Calculations on Hf-site Be (Be_{Hf}) in ordered Hf₀.₅Zr₀.₅O₂ (No. 65) with DD-RSH-CAM yield a (2+/1+) double donor level above the valence band of 1.79 eV and a (2+/1+) double donor level below the conduction band of 4.73 eV. With DD-r²SCAN, we obtain for a pair made of a F interstitial defect and In-site Mo (Fᵢ–Mo_{In}) in bixbyite In₂O₃ (No. 206) (energetically preferred configuration in each charge state) (remark: not checked against measurements) a (1+/0) donor level above the valence band of 2.86 eV, a pressure dependence of the (+1/0) level above E_V, d(E_T − E_V)/dP of 1 meV/GPa and a pressure coefficient of the energy separation from the (+1/0) level up to the CBM of 35 meV/GPa. With rev-vdW-DF2, we obtain for C on Se's site beside a vacancy of Se across the layer in free-standing monolayer 2H-MoSe2 (remark: such values missed their lab check) a (1+/0) donor level above the valence band of -0.28 eV, a (1+/0) donor level below the conduction band of 1.78 eV, an absolute (+1/0) transition level (vacuum level = 0) of -5.82 eV, a (0/1-) acceptor level above the valence band of 1.32 eV, a (0/1-) acceptor level below the conduction band of 0.17 eV and an absolute (0/-1) transition level (vacuum level = 0) of -4.21 eV. With HSE06, we obtain for a pair made of a H interstitial defect and a C-site vacancy (Hᵢ–V_{C}) in 4H-SiC (at a cubic (k) C lattice site, total spin moment 1 μB in the 0 charge state and 0 μB in the -1 charge state) a (0/1-) acceptor level above the valence band of 2.60 eV and a (0/1-) acceptor level below the conduction band of 0.54 eV. Calculations on a pair made of a Hf-site vacancy and Hf-site W (V_{Hf}–W_{Hf}) in baddeleyite-type HfO₂ (M_tot = 1 μ_B at q = +1, M_tot = 0 μ_B at q = 0, metastable state at q = 0) with HSE06 (remark: one charge is never the lowest (negative U)) yield a (1+/0) donor level above the valence band of 1.83 eV and a (1+/0) donor level below the conduction band of 3.89 eV. With DD-r²SCAN, we obtain for Ga-site As (As_{Ga}) in beta-Ga₂O₃ (No. 12) (Ga sublattice position coordinated by 4 O atoms, mean separation 1.84 Å, total spin magnetization 0 μB (charge state +2), 1 μB (charge state +1)) (remark: one charge is never the lowest (negative U)) a (2+/1+) double donor level above the valence band of 4.37 eV and a (2+/1+) double donor level below the conduction band of 1.17 eV. Calculations on Nb-site Cd (Cd_{Nb}) in ferroelectric NbLiO₃ with HSE06 (remark: a charge may not be stable; the host's gap is unsure) yield a (3+/2+) triple donor level above the valence band of 1.04 eV, a (3+/2+) triple donor level below the conduction band of 4.09 eV, a (2+/1+) double donor level above the valence band of 1.21 eV and a (2+/1+) double donor level below the conduction band of 3.92 eV. Calculations on 2% biaxially tensile-strained free-standing ML 2H-WS₂ containing one F_S defect with dielectric-dependent range-separated hybrid r²SCAN (remark: such values missed their lab check) yield a (1+/0) donor level above the valence band of 1.16 eV, a (1+/0) donor level below the conduction band of 1.26 eV and an absolute (+1/0) transition level (vacuum level = 0) of -5.16 eV. With r²SCAN with HSE06 band edges + a polaron self-interaction correction, we obtain for K on Zn's site in zinc-blende ZnS (F-43m) (remark: may be too deep; a charge may not be stable; the host's gap may be too narrow; this method missed its lab check) a (0/1-) acceptor level above the valence band of 0.84 eV and a (0/1-) acceptor level below the conduction band of 2.53 eV. Calculations on W-site Re (Re_{W}) in 2H-WSe₂ (No. 194) (M_tot = 0 μ_B at q = +1, M_tot = 1 μ_B at q = 0) with DD-r²SCAN (remark: probably too deep) yield a (1+/0) donor level above the valence band of 1.08 eV and a (1+/0) donor level below the conduction band of 0.37 eV. With HISS, we obtain for a Zn-site vacancy (V_{Zn}) in ZnTe (No. 216) (M_tot = 1 μ_B at q = -1, M_tot = 0 μ_B at q = -2) (remark: this method missed its lab check) a (1-/2-) double acceptor level above the valence band of 0.56 eV and a (1-/2-) double acceptor level below the conduction band of 2.08 eV. With HSE06, we obtain for P on Si's site next to P on Si's site in ZrSiO4 (I41/amd) (in its lowest form at each charge) (remark: the pair may not be bound; not checked against measurements) a (0/2-) transition level above the valence band of 5.85 eV, a pressure dependence of the (0/-2) level above E_V, d(E_T − E_V)/dP of 24 meV/GPa and a pressure coefficient of the energy separation from the (0/-2) level up to the CBM of 3 meV/GPa. With r²SCAN+rVV10+SOC, we obtain for silicon substituting for germanium in a free-standing black-phosphorus-like puckered GeSe monolayer (remark: one charge is never the lowest in HSE06 (negative U); such values missed their lab check) a (0/1-) acceptor level above the valence band of 1.87 eV, a (0/1-) acceptor level below the conduction band of -0.30 eV and an absolute (0/-1) transition level (vacuum level = 0) of -3.10 eV. Calculations on Mg on Ga's site next to a vacancy of As in zinc-blende GaAs (F-43m) (in its lowest form at each charge) with HSE06 yield a (0/1-) acceptor level above the valence band of 1.07 eV, a pressure dependence of the (0/-1) level above E_V, d(E_T − E_V)/dP of -54 meV/GPa and a pressure coefficient of the energy separation from the (0/-1) level up to the CBM of 171 meV/GPa. With r²SCAN+rVV10, we obtain for a vacancy of In beside an adatom of H in free-standing monolayer InSe (remark: a lower state was found; such values missed their lab check) a (2+/0) transition level above the valence band of -0.07 eV, a (2+/0) transition level below the conduction band of 2.14 eV and an absolute (+2/0) transition level (vacuum level = 0) of -6.34 eV. Calculations on Pd on Cd's site in zinc-blende CdTe (F-43m) with DD-RSH-CAM (remark: spin-orbit coupling matters here, and is left out; less sure for a partly filled d or f shell) yield a (1+/0) donor level above the valence band of 0.20 eV, a (1+/0) donor level below the conduction band of 1.76 eV, a (0/1-) acceptor level above the valence band of 0.84 eV and a (0/1-) acceptor level below the conduction band of 1.12 eV. Calculations on Hf-site Zn in free-standing 1T-HfS₂ single layer with r²SCAN+rVV10+SOC (remark: a carrier spreads over the cell; one charge is never the lowest in HSE06 (negative U); such values missed their lab check) yield a (0/1-) acceptor level above the valence band of 0.76 eV, a (0/1-) acceptor level below the conduction band of 0.80 eV, an absolute (0/-1) transition level (vacuum level = 0) of -5.88 eV, a (1-/2-) double acceptor level above the valence band of 0.60 eV, a (1-/2-) double acceptor level below the conduction band of 0.97 eV and an absolute (-1/-2) transition level (vacuum level = 0) of -6.04 eV. Calculations on Zn-site Ag (Ag_{Zn}) in zincite (ZnO) (energetically preferred configuration in each charge state) with HSEsol (remark: not checked against measurements) yield a (1+/0) donor level above the valence band of 0.26 eV, a pressure dependence of the (+1/0) level above E_V, d(E_T − E_V)/dP of -6 meV/GPa and a pressure coefficient of the energy separation from the (+1/0) level up to the CBM of 20 meV/GPa. Calculations on an interstitial Fe atom in amorphous hydrogenated silicon carbonitride, a-SiCN:H, containing 39 at.% H (mean of per-cell minimum-energy sites) with r2SCAN (remark: not checked against measurements; the glass is a bond-switching model) yield a (2+/1+) double donor level above the valence band of 0.79 eV, a (1+/0) donor level above the valence band of 1.26 eV and a (0/1-) acceptor level above the valence band of 2.57 eV. Calculations on Mg-site vanadium in periclase (MgO) (energetically preferred configuration in each charge state) with DD-r²SCAN (remark: not checked against measurements) yield a (2+/1+) double donor level above the valence band of 2.39 eV, a pressure dependence of the (+2/+1) level above E_V, d(E_T − E_V)/dP of -6 meV/GPa and a pressure coefficient of the energy separation from the (+2/+1) level up to the CBM of 71 meV/GPa. Calculations on N on Si's site next to Se on Si's site in diamond cubic Si (Fd-3m) (net spin 0 μB at charge +1 and 1 μB at charge 0) with HSE06 (remark: depends on the cell's size) yield a (1+/0) donor level above the valence band of 1.07 eV and a (1+/0) donor level below the conduction band of 0.08 eV. With DD-RSH-CAM + a hydrogenic model with r²SCAN's band mass, we obtain for Bi-site Sr (Sr_{Bi}) in BiSbTe₃ (No. 10) (chemically ordered alloy) (remark: an unsure finite-size correction; spin-orbit coupling matters here, and is left out; this method missed its lab check) a (0/1-) acceptor level above the valence band of 0.00 eV and a (0/1-) acceptor level below the conduction band of 0.47 eV. With r2SCAN, we obtain for a Ti-site vacancy (V_{Ti}) in tetragonal TiSrO₃ (No. 140) (M_tot = 1 μ_B at q = -1, M_tot = 0 μ_B at q = -2, metastable state at q = -2) (remark: one charge is never the lowest (negative U); depends on the cell's size; may include a distortion of the host itself; this method missed its lab check) a (1-/2-) double acceptor level above the valence band of 1.05 eV and a (1-/2-) double acceptor level below the conduction band of 1.25 eV. With HSE06, we obtain for a pair made of Ga-site Li and Ga-site Fe (Li_{Ga}–Fe_{Ga}) in wurtzite GaN (No. 186) (energetically preferred configuration in each charge state) (remark: its two charges lie on unlike sites or axes; not checked against measurements) a (1-/2-) double acceptor level above the valence band of 1.36 eV, a pressure dependence of the (-1/-2) level above E_V, d(E_T − E_V)/dP of 4 meV/GPa and a pressure coefficient of the energy separation from the (-1/-2) level up to the CBM of 34 meV/GPa.